1. CaSbO2I (Cmcm): PBEsol theoretical density 5.36 g/cc
2. cupric sulfide (F-43m, cubic): r2SCAN theoretical density 4.61 g/cc, cohesive energy 3.70 eV atom⁻¹, total density of states (TDOS) at EF 0.824 per eV per atom; vs observed: CuS (P63/mmc): cohesive energy = 670.2 kJ/mol (298 K); CuS (covellite, P63/mmc): density = 4.682 g/cm³ (298 K, X-ray density)
3. YPd2P2 (I4/mmm, tetragonal): r2SCAN+rVV10 theoretical density 7.42 g/cc, ΔE vs. competing phases 35 meV/atom, cohesive energy 5.10 eV atom⁻¹, total density of states (TDOS) at EF 0.23 per eV per atom
4. Ag2IBr (Fd-3m): r2SCAN+rVV10 theoretical density 6.81 g/cc, ΔE vs. competing phases 13 meV/atom, cohesive energy 2.66 eV atom⁻¹
5. lithium fluoride: r2SCAN theoretical density 2.71 g/cc, ΔE vs. competing phases -764 meV/atom, cohesive energy 4.40 eV atom⁻¹; vs observed: density = 2.6 g/cm³ (rock-salt), cohesive energy = 4.35 eV per atom (single crystal)
6. Y3SbO7 (Cmcm, orthorhombic): r2SCAN theoretical density 5.72 g/cc, ΔE vs. competing phases -53 meV/atom, cohesive energy 6.41 eV atom⁻¹
7. hafnium(IV) telluride (P63mc, hexagonal): r2SCAN+D4 theoretical density 7.50 g/cc, ΔE vs. competing phases 5 meV/atom, total density of states (TDOS) at EF 0.10 per eV per atom
8. K4MgCdO4 (C2): r2SCAN theoretical density 3.27 g/cc, cohesive energy 3.34 eV atom⁻¹
9. LiCuO2 (Cmme, orthorhombic): r2SCAN+rVV10 theoretical density 4.47 g/cc, ΔE vs. competing phases 54 meV/atom, cohesive energy 4.13 eV atom⁻¹
10. CaGa2O4 (Fd-3m): r2SCAN theoretical density 4.93 g/cc, ΔE vs. competing phases 93 meV/atom, cohesive energy 5.10 eV atom⁻¹
11. sodium metabismuthate (Cmcm, orthorhombic): r2SCAN theoretical density 7.05 g/cc, ΔE vs. competing phases 46 meV/atom, cohesive energy 3.59 eV atom⁻¹; vs observed: NaBiO3 (R-3): density = 6.5 g/cm³ (given as relative density)
12. SrSmAl4 (F-43m): r2SCAN theoretical density 4.37 g/cc, ΔE vs. competing phases 34 meV/atom, total density of states (TDOS) at EF 0.45 per eV per atom
13. AgScSn2S6 (C2/m, monoclinic): PBEsol theoretical density 4.38 g/cc
14. NpAg2Au2 (C2/m, monoclinic): r2SCAN theoretical density 13.73 g/cc, cohesive energy 3.69 eV atom⁻¹, total density of states (TDOS) at EF 0.354 per eV per atom
15. PdInCl7 (P-1), no spin: r2SCAN+rVV10 theoretical density 3.47 g/cc, cohesive energy 2.76 eV atom⁻¹
16. CsRb3Nb4Cl24 (P2, monoclinic): r2SCAN theoretical density 2.91 g/cc, ΔE vs. competing phases 0 meV/atom, cohesive energy 3.63 eV atom⁻¹
17. zabuyelite (Li2CO3) (C2/c): rev-vdW-DF2 theoretical density 2.09 g/cc, ΔE vs. competing phases -225 meV/atom; vs observed: density = 2.11 g/cm³ (monoclinic)
18. AuCu3-type YIn3 (Pm-3m, cubic): r2SCAN+rVV10 theoretical density 7.45 g/cc, ΔE vs. competing phases -102 meV/atom, cohesive energy 3.62 eV atom⁻¹, total density of states (TDOS) at EF 0.48 per eV per atom
19. RaBaO2 (P4/mmm, tetragonal): r2SCAN theoretical density 7.31 g/cc, ΔE vs. competing phases 11 meV/atom, cohesive energy 4.93 eV atom⁻¹
20. SrCaSiSe2S2 (Pnma, orthorhombic): r2SCAN theoretical density 3.15 g/cc, cohesive energy 4.46 eV atom⁻¹
21. ThOsSi3 (I4mm, tetragonal): r2SCAN theoretical density 9.40 g/cc, ΔE vs. competing phases -30 meV/atom, cohesive energy 6.28 eV atom⁻¹, total density of states (TDOS) at EF 0.30 per eV per atom
22. thenardite-type cadmium orthosilicate: r2SCAN+rVV10 theoretical density 6.08 g/cc, ΔE vs. competing phases -16 meV/atom, cohesive energy 4.81 eV atom⁻¹
23. Na3YCl6 (Fddd): r2SCAN+rVV10 theoretical density 2.44 g/cc, ΔE vs. competing phases 21 meV/atom, cohesive energy 3.91 eV atom⁻¹
24. Zr5Al2C3 (R-3m, rhombohedral): r2SCAN theoretical density 5.48 g/cc, ΔE vs. competing phases 30 meV/atom, cohesive energy 6.66 eV atom⁻¹, total density of states (TDOS) at EF 0.26 per eV per atom